clean Ru(0001) surface, reaction BuCN → C5H8N* + H* (by C-H scission; BuCN = pentanenitrile), 1.01 nm² cell by r2SCAN+rVV10 (remark: not checked against measurements) => energy of the adsorbed products relative to the separated reactants -2.36 eV
CH2CCCCH* + O* → CHCCCCH* + OH* on Mo(110) by r2SCAN+rVV10//rev-vdW-DF2 (remark: not checked against measurements) => ΔE_rxn (species adsorbed separately) 0.53 eV